Calculated properties

According to HSE, the lead magnesium nitride PbMg2N2 [P-3m1, #164] (remark: doubtful: the step to a band edge, which was taken from another method's bands, may not hold here) has a calculated band gap of 0.41 eV. According to r2SCAN+rVV10, MoReS2Se2 [P-6m2, #187] (external pressure of 6 GPa) (remark: doubtful: the cells may be in different spin or electronic states, so their differences needn't come from the stated change) has a density of states at the Fermi level of 0.740 states/eV per atom.